First-principles data

Formula & System & Method & Result \\
\hline
initially bare cubic TaN(100), then modified (added O: 5.2 per nm²) & recoil ejection of O from the surface, T = 0 K, cell area A = 0.77 nm², E$_{recoil}$ = 8.864 eV, outward and ⊥ surface, outermost O bound to 2 substrate Ta atoms, single trajectory & r2SCAN molecular dynamics & force pulling the O back (at 5.39 fs) 5.39 eV/Å; force pulling the O back (at 11.87 fs) 5.07 eV/Å; force pulling the O back (at 20.43 fs) 2.16 eV/Å; force pulling the O back (at 29.12 fs) 1.55 eV/Å; force pulling the O back (at 41.64 fs) 0.82 eV/Å; force pulling the O back (at 58.81 fs) 0.32 eV/Å \\
β-phase Ga$_2$O$_3$(010), clean and reconstructed & recoil ejection of O from the surface, O recoil of 9.37 eV, one trajectory, polar 25° from the outward normal, azimuth random among open directions, O outermost with 2 bonds to surface Ga atoms, 1.37 nm² cell, 0 K & r2SCAN molecular dynamics & force pulling the O back (at 73.08 fs) 0.19 eV/Å \\